Q: What does DFT (PBEsol) give for BaMgSe2 (Cmcm)?
A: The mean atomic volume is 28.8 Å³ per atom.

Task: estimate the DFT (PBEsol) result for Pt3Cd (Pm-3m) (+0.8% biaxial strain in the (001) plane).
Answer: mean atomic volume 15.8 Å³ per atom